Rh atom dissolved interstitially in amorphous Ta3N5, q = +1, cell-to-cell mean; r2SCAN (remark: not checked against measurements; a learned potential made the glass); diffusion barrier for 10 Å of travel starting at the global-minimum site 2.77 eV
Mo(110) with 0.5 ML O in threefold hollows, (2×1), band of the in-plane vibration of H bonded to three Mo (mixed with the up-and-down vibration of H bonded to three Mo; the higher in wavenumber of 2 such; one mode per cell) at the reacting site after the step N2H4 → NHNH2* + H* (N2H4 dissociates at a bond to H), supercell cross-section 1.1 nm²; r2SCAN+rVV10 (remark: not checked against measurements; the product may have lower forms); absolute IR intensity A per cell (E-field perpendicular to the surface) 0.9 km/mol
sinoite (Si2N2O), Cr-for-Si substitution, charge 0, spin 1, about C1 symmetry, nucleus: Si with 1 O at 1.62 Å and 3 N at 1.71 to 1.73 Å, 3.0 Å from the atom with the most spin; DD-PBE0 on HSE06 geometries (remark: the isotropic part lacks core polarization); ²⁹Si isotropic hyperfine coupling constant -8.69 MHz; ²⁹Si dipolar hyperfine coupling T (A∥ = a_iso + 2T) -1.07 MHz
surface reaction OCFO_ads → CFO_ads + O_ads on single-crystal Cu(111); harmonic transition-state theory on RPBE//rev-vdW-DF2; log10(k1/s⁻¹), forward step, T = 200 °C -10.5; log10(k1/s⁻¹), forward step, T = 300 °C -6.5; log10(k1/s⁻¹), forward step, T = 400 °C -3.7; log10 of the reverse rate coefficient in s⁻¹ per surface site at 300 °C, for unit coverages of the reacting species 6.1
extra O atom at an interstitial site near the amorphous HfO2/amorphous InGaZnO4 interface, 0.8 Å into the amorphous InGaZnO4 from interface 2, bonded to 1 Hf + 1 In + 1 O at charge +1, bonded to 1 Ga + 2 Hf at charge -2, Fermi level at the VBM of amorphous InGaZnO4, against O2 molecules; HISS (remark: one site in one model; not checked against measurements); formation energy, charge state +1 -1.92 eV; formation energy, charge state 0 0.11 eV
bare InP(110), surface P atom (bonded to 3 In, and to O of the adsorbate; 0.1 Å below the adsorbate-free surface's top heavy atom) beside adsorbed atomic O, coverage 0.68 per nm²; PBEsol ΔSCF on r2SCAN+rVV10 geometries (remark: its lab check passed, but had no case like this); P 2p3/2 binding energy (referenced to the vacuum level of the adsorbate-free surface, calibrated to one measured line) 134.68 eV; P 2p3/2 binding energy shift relative to the substrate peak 1.17 eV
isolated system of one neutral tantalum atom and one neutral mercury atom, lowest state found, referenced to the free atoms; scalar-relativistic LDA (remark: not checked against measurements); interaction energy at a separation of 1 Å 316.9 eV; interaction energy at a separation of 1.1 Å 198.6 eV
monoclinic ZrO2 (space group #14), Bi-for-Zr substitution, N↑ − N↓ equivalent to 1 μB at q = 0 and 0 μB at q = -1; HSE06 (remark: one charge is never the lowest (negative U); such barriers missed their lab check, and real ones can be far lower); classical barrier to electron trapping by the defect in charge state 0, from configuration-coordinate curves 1.59 eV; Eb (Marcus), electron capture, q = 0 1.81 eV